Calculated properties

| formula | space group | theory | volume per atom [Å^3/atom] |
|---|---|---|---|
| rhombohedral NaLuSe2 | R-3m | DFT (PBE) | 25.1 |